{"formula": "Cs2CaSe2", "sg": "Ibam", "xc": "OFR2", "remark": "doubtful: it includes the strain energy of another functional's geometry", "formation energy [eV per atom]": -1.51}
{"formula": "TaRuAu", "sg": "#107", "xc": "HSE06 hybrid DFT", "remark": "doubtful: it includes the strain energy of another functional's geometry", "formation energy [eV per atom]": -0.30}
{"formula": "Hf₂IrSi₂", "sg": "#71", "xc": "r2SCAN+SOC", "remark": "doubtful: it includes the strain energy of another functional's geometry", "formation energy [eV per atom]": -0.99}
{"formula": "SrInAlTe₄", "sg": "#125", "xc": "HSE06 hybrid DFT", "formation energy [eV per atom]": -0.95}
{"formula": "BaGa2Ge2", "sg": "P-3m1", "xc": "BLYP", "remark": "doubtful: it includes the strain energy of another functional's geometry", "formation energy [eV per atom]": -0.29}
{"formula": "La₄GaSb", "sg": "#15", "xc": "BLYP", "formation energy [eV per atom]": -0.56}
{"formula": "Mg₅Bi", "sg": "#155", "xc": "TM", "remark": "doubtful: it includes the strain energy of another functional's geometry", "formation energy [eV per atom]": -0.04}
{"formula": "ordered SnSi₂.₅Ge₀.₅C", "sg": "#8", "xc": "PET-OMAD-S (machine-learned potential)", "formation energy [eV per atom]": 0.31}
{"formula": "HfNb₂Te₆", "sg": "#12", "case": "two-dimensional structure, 1 layer", "xc": "r2SCAN+rVV10", "formation energy [eV per atom]": -0.55}
{"formula": "ScPdIn₂", "sg": "#63", "xc": "MACE-MPA-0 (machine-learned potential)", "formation energy [eV per atom]": -0.54}
{"formula": "HfTi₂GeO₈", "sg": "#71", "xc": "r2SCAN meta-GGA", "formation energy [eV per atom]": -3.01}
{"formula": "Mo₃PtSe₃STe₄", "sg": "#8", "xc": "PET-MAD-S 1.6 (machine-learned potential)", "formation energy [eV per atom]": -0.50}
{"formula": "ordered Cs₀.₅Na₀.₅Mg₀.₂₅Cd₀.₇₅Sb", "sg": "#8", "xc": "r2SCAN meta-GGA", "formation energy [eV per atom]": -0.53}
{"formula": "Y₄Sc₃GaC₄O₄", "sg": "#6", "xc": "SevenNet-0 (machine-learned potential)", "formation energy [eV per atom]": -1.72}
{"formula": "Pd₅Sn", "sg": "#12", "xc": "OFR2", "remark": "doubtful: it includes the strain energy of another functional's geometry", "formation energy [eV per atom]": -0.34}
{"formula": "Pb₈Te", "sg": "#139", "xc": "r2SCAN+SOC", "remark": "doubtful: it includes the strain energy of another functional's geometry", "formation energy [eV per atom]": -0.01}
{"formula": "beta-HCoO₂", "xc": "r2SCAN+rVV10", "formation energy [eV per atom]": -1.29}
{"formula": "ScNi₂Zn", "sg": "#123", "xc": "TM", "remark": "doubtful: it includes the strain energy of another functional's geometry", "formation energy [eV per atom]": -0.35}
{"formula": "Ti3VO8", "sg": "Immm", "xc": "HSE06 hybrid DFT", "remark": "doubtful: it includes the strain energy of another functional's geometry", "formation energy [eV per atom]": -3.07}
{"formula": "Hf2ZrNbN4", "sg": "I-4m2", "xc": "DFT (PBEsol)", "formation energy [eV per atom]": -1.72}
{"formula": "Pd13Te3", "sg": "Fd-3m", "xc": "PET-OMat-S (machine-learned potential)", "formation energy [eV per atom]": -0.24}
{"formula": "Ba₂SrTiAl₂O₉", "sg": "#164", "xc": "WC", "remark": "doubtful: it includes the strain energy of another functional's geometry", "formation energy [eV per atom]": -2.96}
{"formula": "RbBa2TaO5", "sg": "Immm", "xc": "HSE06 hybrid DFT", "formation energy [eV per atom]": -2.77}
{"formula": "RhAg₂Zn₅", "sg": "#139", "xc": "DFT-LDA", "remark": "doubtful: it includes the strain energy of another functional's geometry", "formation energy [eV per atom]": -0.18}